Computed values

r2SCAN run on SnSiO4 (I-4, No. 82) finished: enthalpy of formation = -2.24 eV atom⁻¹
r2SCAN run on TaNbN2 (P-6m2) finished: enthalpy of formation = -1.34 eV atom⁻¹